DFT results

spline MEAM (force field) gives omega-phase titanium (uniaxially strained by +1% along [11-20], zero transverse strain) a softest optical mode frequency at q = 0 (negative if unstable) of 127.9 cm⁻¹.

WC predicts that PdIn in Pm-3m (+3% biaxial strain in the (001) plane) has a softest optical mode frequency at q = 0 (negative if unstable) of 130.4 cm⁻¹.

rev-vdW-DF2 predicts that SnGeO2 in Imma has an energy relative to the P4/nmm ordering of -6.475 meV/atom.

HSE06@PBE predicts that Ga2AlAs3 in No. 44 (biaxially strained by +2% in the (001) plane) has a computed direct gap Eg,dir of 1.392 eV.

DFT-PBEsol gives Al3BN4 in P-43m (+2.4% biaxial strain in the (001) plane) a softest optical mode frequency at q = 0 (negative if unstable) of 323.5 cm⁻¹, a direction-averaged optical dielectric constant of 4.947, a long-wavelength index of refraction (isotropic average) of 2.224 and a birefringence (ne − no) of 0.003.

PET-OMat-S (machine-learned potential) gives YInN2 in No. 166 a cell volume per atom of 13.8 Å³/atom.

MACE-MPA-0 (machine-learned potential) gives In3GaAl2N6 in Cm (+2% biaxial strain in the (100) plane) a cell volume per atom of 13.7 Å³/atom.

DFT-PBEsol gives Cs2Pb2Br3I3 in No. 47 a lattice parameter a of 5.846 Å, a length of lattice vector b of 6.080 Å, a cell parameter along the c axis of 12.57 Å, a volumetric mass density of 4.834 g/cm3, an average nearest-neighbor distance of 3.242 Å and a minimum first-shell coordination distance d_min of Cs of 4.196 Å.

PBE+D3(BJ) predicts that laitakarite (Bi4Se3) in R-3m (+0.8% biaxial strain in the (0001) plane) has a (0001) out-of-plane strain of -0.994 %.

PBE+U gives V2BiO6 in No. 136 a ΔHf of -2.11 eV atom⁻¹.

HSEsol predicts that hafnium silicate in No. 216 has a computed direct gap Eg,dir of 6.411 eV.

DFT-PBEsol gives MoWCO in P3m1 (on the lattice of TaWCO) a DOS near EF (about ±0.2 eV) of 0.406 states/eV per atom and an average Fermi velocity of 2.767 10⁵ m/s.

DFT-PBE gives TaWSSe3 in No. 156 (biaxially strained by +1.5% in the (0001) plane) a DOS near EF (about ±0.2 eV) of 0.443 states/eV per atom.

SCAN predicts that molybdenum dioxide in No. 141 has a DOS near EF (about ±0.2 eV) of 0.290 states/eV per atom, a spin polarization around the Fermi energy of 96.47 % and a largest local spin magnetic moment μ_spin of 1.847 μ_B.

GW (G0W0 from PBE) gives SnGeO4 in No. 65 a computed direct gap Eg,dir of 2.699 eV.

DFT-PBE gives Nd2Ni3Si2 in No. 14 a ΔHf of -0.67 eV atom⁻¹.